AcCrMoO6 (space group P312) | r2SCAN+U | ΔH$_f$: -2.67 eV atom⁻¹